compound; system; theory; result
cubic diamond (C); substitutional Cr (Cr_C), defect charge -1, total spin 1/2, point symmetry close to D2d; r2SCAN on HSE06 geometries; "total spin population on the C atoms 0.05 electrons; total spin population on the Cr atoms 0.95 electrons"
4H-SiC; Ga–Si complex (Ga_Si–Si_C), polytype: 4H, defect charge: 0, total spin: 1/2, Si site: hexagonal, C site: quasi-cubic, approx. defect point group: Cs; r2SCAN on HSE06 geometries; "total spin population on the C atoms 0.40 electrons; total spin population on the Ga atoms 0.15 electrons; total spin population on the Si atoms 0.45 electrons"